| Formula | Case | Method | Remark | Result |
|---|---|---|---|---|
| buckled-dimer Si0.5Ge0.5(100)p(2×2) surface without adsorbates | surface Si atom (bonded to Si and Ge, and to O of the adsorbate; 0.7 Å below the adsorbate-free surface's top heavy atom) beside adsorbed atomic O, adsorbed at a surface density of 0.82 × 10¹⁴ per cm² | PBEsol ΔSCF on r2SCAN+rVV10 geometries | one random arrangement of the alloy; a bond of the surface opens; less sure, as electrons probably drifted into a level that the hole pulls down | BE(Si 2p3/2) relative to E_vac of the surface prior to adsorption (single-line experimental calibration) 105.27 eV; ΔBE(Si 2p3/2) vs. the substrate peak 0.98 eV |
| bare CoSi2(111), ending in a Si-Co-Si trilayer | surface Si atom (bonded to 3 Co and 2 Si, and to Cl of the adsorbate; level with the adsorbate-free surface's top heavy atom; one of 2 alike) beside intact adsorbed GaCl3, coverage 0.91 per nm² | RPBE ΔSCF on r2SCAN+rVV10 geometries | its lab check passed, but had no case like this; partly dissociated, with a bond stretched by over 18%; at best metastable, as a reacted form is lower | Si 2p3/2 BE (vs. E_F, one-point calibration to experiment) 99.76 eV; ΔBE(Si 2p3/2) vs. the substrate peak 0.26 eV |
| dehydrated amorphous SiO2 surface exposing strained silicon atoms and bearing 1.4 free OH groups per square nanometer | surface Si atom (bonded to 4 O, and to N of the adsorbate; 1.4 Å below the adsorbate-free surface's top heavy atom) beside intact adsorbed Sn(NMe2)4, adsorbed at a surface density of 0.69 × 10¹⁴ per cm² | HSE06 ΔSCF on r2SCAN+rVV10 geometries | its lab check passed, but had no case like this; one small patch, and a learned potential made the glass; the surface is metastable, as it has a lower form | BE(Si 2p3/2) relative to E_vac of the surface prior to adsorption (single-line experimental calibration) 109.12 eV; ΔBE(Si 2p3/2) vs. the substrate peak 0.27 eV |
| Si(100)-(2×1) with every dimer capped by one NH2 and one H, the NH2 groups aligned on one side of the row | surface Si atom (bonded to N and 2 Si, and to O of the adsorbate; 1.6 Å below the adsorbate-free surface's top heavy atom) beside reacted CO2 (inserted into a surface Si-Si bond), adsorbed at a surface density of 0.85 × 10¹⁴ per cm² | PBEsol ΔSCF on r2SCAN+rVV10 geometries | other products may be lower | BE(Si 2p3/2) relative to E_vac of the surface prior to adsorption (single-line experimental calibration) 104.75 eV; ΔBE(Si 2p3/2) vs. the substrate peak 1.37 eV |
| bare (0001) β-Si3N4 | Si atom (bonded to 3 C and N; Si-C 1.85 to 1.89 Å, Si-N 1.89 Å) of intact adsorbed SiMe3(NHSiMe3), adsorbed at a surface density of 0.67 × 10¹⁴ per cm² | r2SCAN ΔSCF on r2SCAN+rVV10 geometries | its lab check passed, but had no case like this; the surface is metastable, as it has a lower form; at best metastable, as a reacted form is lower | BE(Si 2p3/2) relative to E_vac of the surface prior to adsorption (single-line experimental calibration) 107.29 eV; ΔBE(Si 2p3/2) vs. the substrate peak 0.48 eV; Si 2p3/2 initial-state shift vs. the substrate line 0.24 eV; final-state term of ΔE_B(Si 2p3/2) relative to the substrate peak 0.24 eV |